DFT results

* NaIn2SbO6 (R3): hybrid DFT (HSE06) calculated least direct gap 3.29 eV, calculated band gap with spin-orbit coupling 3.20 eV, calculated least direct gap with spin-orbit coupling 3.28 eV
* Tl4Cu3F10 (I4/mmm): r²SCAN+U calculated least direct gap 0.68 eV, calculated band gap with spin-orbit coupling 0.31 eV
* VPaIn2O8 (#65): hybrid DFT (HSE06) calculated least direct gap 2.82 eV, calculated band gap with spin-orbit coupling 2.70 eV, calculated least direct gap with spin-orbit coupling 2.70 eV
* NpLiRbO3 (#63): hybrid DFT (HSE06) calculated least direct gap 2.92 eV
* In2CdI2Br2 (#12): hybrid DFT (HSE06) calculated least direct gap 2.38 eV, calculated band gap with spin-orbit coupling 2.22 eV, calculated least direct gap with spin-orbit coupling 2.37 eV
* C7H14BiNO2S2 (#4): hybrid DFT (HSE06) calculated least direct gap 4.22 eV, calculated band gap with spin-orbit coupling 3.44 eV, calculated least direct gap with spin-orbit coupling 3.49 eV
* Na2CaIrCl8 (P2/m): r²SCAN+rVV10 calculated least direct gap 0.28 eV
* Tl(H2)(SeH) (P21/c): r²SCAN+rVV10 calculated least direct gap 2.64 eV, calculated band gap with spin-orbit coupling 2.23 eV
* Zn4P6N12Se (I-43m): GW (G0W0 from r²SCAN) calculated least direct gap 6.41 eV, quasiparticle weight at valence top 0.80, quasiparticle weight at conduction bottom 0.83, calculated band gap with spin-orbit coupling 6.25 eV, calculated least direct gap with spin-orbit coupling 6.39 eV
* MnSb2O6Se (#15): hybrid DFT (HSE06) calculated least direct gap 3.24 eV, calculated band gap with spin-orbit coupling 3.19 eV
* OsSrCl6 (#166): r²SCAN+rVV10 calculated least direct gap 0.64 eV, calculated band gap with spin-orbit coupling 0.09 eV
* Na3LiTc2O6 (C2/m): hybrid DFT (HSE06) calculated least direct gap 3.60 eV
* HfZnCu2S4 (#121): hybrid DFT (HSE06) calculated least direct gap 2.40 eV, calculated band gap with spin-orbit coupling 2.36 eV, calculated least direct gap with spin-orbit coupling 2.36 eV
* LiNa3H4 (#65): hybrid DFT (HSE06) calculated least direct gap 4.97 eV, calculated band gap with spin-orbit coupling 4.72 eV
* BaCoP2O8 (#148): hybrid DFT (HSE06) calculated least direct gap 2.59 eV
* K2RbOBr (#123): hybrid DFT (HSE06) calculated least direct gap 1.88 eV, calculated band gap with spin-orbit coupling 1.88 eV
* ZrH2P2O6 (#164): hybrid DFT (HSE06) calculated least direct gap 6.05 eV, calculated band gap with spin-orbit coupling 6.04 eV
* CoSbTe (#198): hybrid DFT (HSE06) calculated least direct gap 0.91 eV, calculated band gap with spin-orbit coupling 0.82 eV, calculated least direct gap with spin-orbit coupling 0.88 eV
* MgCeKBr6 (#163): hybrid DFT (HSE06) calculated least direct gap 4.81 eV
* CdSHI (#31): hybrid DFT (HSE06) calculated least direct gap 2.48 eV, calculated band gap with spin-orbit coupling 2.10 eV, calculated least direct gap with spin-orbit coupling 2.24 eV
* CaAl3B4O12 (#155): hybrid DFT (HSE06) calculated least direct gap 0.31 eV
* NiCd2TeO6 (#14): hybrid DFT (HSE06) calculated least direct gap 2.87 eV, calculated band gap with spin-orbit coupling 2.87 eV
* PtCaH2F8 (#12): r²SCAN+rVV10 calculated least direct gap 3.23 eV, calculated band gap with spin-orbit coupling 2.99 eV
* Tm2LaCs3Te6 (#12): hybrid DFT (HSE06) (remark: 4f levels left out) calculated least direct gap 2.57 eV, calculated band gap with spin-orbit coupling 1.74 eV, calculated least direct gap with spin-orbit coupling 2.44 eV
* ZrTl2Br4Cl2 (#12): hybrid DFT (HSE06) calculated least direct gap 3.78 eV, calculated band gap with spin-orbit coupling 3.60 eV, calculated least direct gap with spin-orbit coupling 3.72 eV
* TaCdSbO6 (#163): hybrid DFT (HSE06) calculated least direct gap 4.58 eV, calculated band gap with spin-orbit coupling 4.27 eV, calculated least direct gap with spin-orbit coupling 4.56 eV
* RuCaO4F (#12): hybrid DFT (HSE06) calculated least direct gap 1.64 eV
* GaCuCl4 (#33): hybrid DFT (HSE06) calculated least direct gap 3.83 eV, calculated band gap with spin-orbit coupling 3.80 eV
* LaAc(BO3)2 (C2/c): hybrid DFT (HSE06) calculated least direct gap 6.53 eV, calculated band gap with spin-orbit coupling 6.23 eV, calculated least direct gap with spin-orbit coupling 6.53 eV
* C16H17NO4 (#4): hybrid DFT (HSE06) calculated least direct gap 4.58 eV, calculated band gap with spin-orbit coupling 4.53 eV
* RuK4O4 (#87): hybrid DFT (HSE06) calculated least direct gap 2.21 eV
* CuRb5Cl6 (#12): hybrid DFT (HSE06) calculated least direct gap 4.21 eV, calculated band gap with spin-orbit coupling 4.15 eV